reaction SiH₃(OAc)(g) + e⁻ → SiH₂(OAc)(g) + H⁻(g)
functional: r2SCAN-D4//ωB97X-D3(BJ)
remark: not checked against measurements
thermodynamic energy threshold E_thr at 0 K: 3.09 eV

dissociative electron attachment to gas-phase OsS yielding S⁻ and Os
functional: r2SCAN-D4//ωB97X-D3(BJ)
remark: not checked against measurements; includes a large, rough spin-orbit shift
thermodynamic energy threshold E_thr at 0 K: 2.17 eV

the gas-phase dissociative ionization e⁻ + ZnEt(NEt2) → ZnEt + NEt2⁺ (rearranged) + 2 e⁻
functional: B2GP-PLYP-D3(BJ)//ωB97X-D3(BJ)
remark: not checked against measurements
thermodynamic energy threshold E_thr at 0 K: 8.10 eV

the gas-phase dissociative ionization e⁻ + TiF3(OH) → TiF3⁺ + OH + 2 e⁻
functional: PBE0-D3(BJ)//ωB97X-D3(BJ)
remark: not checked against measurements
thermodynamic energy threshold E_thr at 0 K: 13.82 eV

reaction SeCl(g) + e⁻ → Se⁺(g) + Cl⁻(g) + e⁻
functional: CCSD(T)//ωB97X-D3(BJ)
remark: not checked against measurements
thermodynamic energy threshold E_thr at 0 K: 8.67 eV

the gas-phase dissociative ionization e⁻ + ZrCpCl2 → ZrCpCl⁺ + Cl + 2 e⁻
functional: CCSD(T)//ωB97X-D3(BJ)
remark: not checked against measurements
thermodynamic energy threshold E_thr at 0 K: 11.54 eV

dissociative attachment process e + NbCl₂ → Cl + NbCl⁻ in the gas phase
functional: B2GP-PLYP-D3(BJ)//ωB97X-D3(BJ)
remark: not checked against measurements; a ground state's spin is unsure
thermodynamic energy threshold E_thr at 0 K: 4.15 eV

dissociative ionization channel Zn(allyl)(g) + e⁻ → Zn⁺(g) + allyl(g) + 2 e⁻
functional: B2GP-PLYP-D3(BJ)//ωB97X-D3(BJ)
remark: not checked against measurements
thermodynamic energy threshold E_thr at 0 K: 9.38 eV

gas-phase dissociative ionization e⁻ + Zr(NEtMe) → Zr + NEtMe⁺ (rearranged) + 2 e⁻
functional: r2SCAN-D4//ωB97X-D3(BJ)
remark: not checked against measurements; a ground state's spin is unsure; an atom's spin-orbit lowering may be too small
thermodynamic energy threshold E_thr at 0 K: 8.75 eV

gas-phase dissociative electron attachment e⁻ + ZnEt2(NH3) → ZnEt(NH3) + C2H5⁻
functional: r2SCAN-D4//ωB97X-D3(BJ)
remark: not checked against measurements
thermodynamic energy threshold E_thr at 0 K: 3.07 eV

gas-phase dissociative electron attachment e⁻ + MoMe6 → MoMe5 + CH3⁻
functional: ωB97M-V//ωB97X-D3(BJ)
remark: not checked against measurements
thermodynamic energy threshold E_thr at 0 K: 0.86 eV

the gas-phase dissociative ionization e⁻ + SiH2MeCl → SiH2Me⁺ + Cl + 2 e⁻
functional: r2SCAN-D4//ωB97X-D3(BJ)
remark: not checked against measurements
thermodynamic energy threshold E_thr at 0 K: 12.20 eV

gas-phase dissociative ionization e⁻ + GaMe(NH2)2 → Ga(NH2)2⁺ + CH3 + 2 e⁻
functional: PBE0-D3(BJ)//ωB97X-D3(BJ)
remark: not checked against measurements
thermodynamic energy threshold E_thr at 0 K: 9.88 eV

Cl⁺ fragment ion production via e⁻ + InCl₂(OH₂) → InCl(OH₂) + Cl⁺ + 2e⁻ in the gas phase
functional: CCSD(T)//ωB97X-D3(BJ)
remark: not checked against measurements
thermodynamic energy threshold E_thr at 0 K: 14.93 eV

the gas-phase dissociative ionization e⁻ + CBr3I → CBr3⁺ + I + 2 e⁻
functional: CCSD(T)//ωB97X-D3(BJ)
thermodynamic energy threshold E_thr at 0 K: 9.48 eV

the gas-phase ion-pair formation e⁻ + CF3OCF3 → CF3O⁻ + CF3⁺ + e⁻, parent molecule: bis(trifluoromethyl) ether
functional: CCSD(T)//ωB97X-D3(BJ)
remark: not checked against measurements
thermodynamic energy threshold E_thr at 0 K: 9.14 eV